Calculated properties

According to LDA, copper [Fm3̄m, no. 225] (-2.25% (001) biaxial strain, out-of-plane dimension fixed) has a density of states within about 0.2 eV of the Fermi energy of 0.269 states/eV per atom, a mean Fermi velocity ⟨vF⟩ of 11.65 10⁵ m/s, a free-carrier plasma energy averaged over all directions of 9.735 eV, a ħω_p,ab of 9.732 eV, a c-axis Drude plasma frequency of 9.740 eV and an orientation-averaged ρλ product of 6.099 10⁻¹⁶ Ω m². When unstrained Cu (Fm-3m) is measured, the plasma energy is 9.04 eV (unscreened Drude value), the plasma energy is 9.3 eV (bulk, Drude parameter) and the plasma energy is 9.3 eV (optical constants).